| Compound | Case | Method | Remark | Core-level C 1s binding-energy shift (relative to C bonded to 3 H and N in gaseous SiMe2(NMe2)2) [eV] |
|---|---|---|---|---|
| (101) surface of α-cristobalite SiO2 with a single-silanol density of 4.9 nm⁻² | C atom (in C4H12NO3Si; bonded to 3 H and N; one of 2 alike) of the adsorbed product of the step O-SiMe2(NMe2)* + O3 → O-SiMe(NMe2)(OOOMe)* (earlier: SiMe2(NMe2)2 binds at O-H and loses NMe2 as HNMe2), coverage 0.61 per nm² | HSE06 ΔSCF on r²SCAN+rVV10 geometries | not checked against measurements; the product may have lower forms | 0.05 |